When VAgO3 [C2/m, #12] is calculated with PBE, the magnetic moment per atom is 0.0 μ_B/atom.
When CuLaBaTlO5 [P4/nmm, #129] (double counting: following, kelvin: 600) is calculated with PBEsol+DMFT at 600 K, the magnetic-ion share of the DMFT DOS at the gap edge where that share is smaller (0 if gapless or if a wide band sets the gap) is 0.0 %.